Computed values

Task: estimate the ωB97X-D3(BJ) result for gaseous ReO3Cl (name: chlorotrioxorhenium).
Answer: Re-O distance (center to ligand) 1.686 Å, Re-Cl distance 2.230 Å, Cl-Re-O angle 109 degrees and O-Re-O angle 110 degrees

Q: What does PBE0-D3(BJ) give for gaseous ReO3(NH2)?
A: The Re-O distance (centre to ligand) is 1.691 Å, the Re-N distance (centre to ligand) is 1.905 Å, the intrinsic atomic orbital charge on the central Re is 2.05 e and the Bader charge on the central Re is 2.88 e.